Simulation summary

Within DFT (PBEsol), a (101)-oriented NiZr$_{2}$ surface [I4/mcm, tetragonal] (thickness t = 4.0 Å) is found to have a work function of 3.63 eV.

Ge substituting for Pb in rock-salt PbTe [Fm-3m] (1 in 16) was studied in DFT (PBE), where its unit-cell parameter a equals 6.541 Å, its average of the 6 shortest interatomic distances from the doping site equals 3.167 Å and its relative variation of the volume per atom equals -0.592 %.

Neutral antisite Bi on the Ge sublattice in GeBi$_{2}$Te$_{4}$ [R-3m, rhombohedral] (28-atom cell, chemical potentials of the pure elements) was studied in optB88-vdW, where its E$_{form}$ equals 0.33 eV.

Within DFT (PBE), a neutral Al vacancy defect (site 6 of 9) in Al$_{12}$As$_{9}$SbP$_{2}$ [Pm, monoclinic] (calculated in a cell of 24 atoms) (remark: doubtful) is found to have a net μ$_{spin}$ per cell of 0.161 μB and a max. atomic spin moment m$_{s}$ of 0.023 μB.

Within HSE06@PBE, an O substitutional on P in B$_{3}$P$_{2}$N [Cmc2$_{1}$, orthorhombic] (1 out of 16) is found to have a calculated largest gap near E$_{F}$ of 1.336 eV, a calculated energy of the lowest unoccupied state relative to the highest occupied state of 0.869 eV, a net μ$_{spin}$ per cell of 0.997 μB and a max. atomic spin moment m$_{s}$ of 0.107 μB.

a (001)-oriented marcasite FeTe$_{2}$ surface [Pnnm, orthorhombic] (thickness t = 5.8 Å) was studied in DFT (PBEsol) (remark: doubtful), where its work function equals 4.70 eV.

In the lab, bulk Fe (Im-3m) shows a band gap of 0 eV (a metal, no gap). a (111)-oriented Fe surface [Fm-3m, cubic] (thickness t = 15.7 Å) was studied in DFT-LDA (remark: doubtful), where its calculated energy gap equals 0.00 eV.

Within DFT (PBEsol), a Sn substitutional on Al (next to 3 As and 1 Sb) in Al$_{3}$Ga$_{2}$As$_{4}$Sb [Cm, monoclinic] (1 out of 9) is found to have a unit-cell parameter a of 7.150 Å, a lattice constant b of 4.127 Å, a c-axis lattice parameter of 16.90 Å, an average of the 4 shortest interatomic distances from the doping site of 2.717 Å and a relative variation of the volume per atom of 2.208 %.

An Al substitutional on Si in CsCl-type RuSi [Pm-3m, cubic] (1 out of 16) was studied in DFT (PBEsol), where its substitution energy equals -0.43 eV.

TiZrHf$_{2}$N$_{4}$ [P2/m, monoclinic] was studied in r2SCAN meta-GGA, where its electronic DOS in a window of about ±0.4 eV centered on the Fermi energy equals 0.370 states/eV per atom.

Within r2SCAN meta-GGA, a Se substitutional on As in chalcopyrite BeSiAs$_{2}$ (1 out of 16) (remark: doubtful) is found to have a net μ$_{spin}$ per cell of 0.331 μB and a max. atomic spin moment m$_{s}$ of 0.029 μB.

Within r2SCAN+D3(BJ), RuMg$_{3}$C$_{4}$ [Immm, orthorhombic] is found to have an electronic DOS in a window of about ±0.2 eV centered on the Fermi energy of 0.352 states/eV per atom.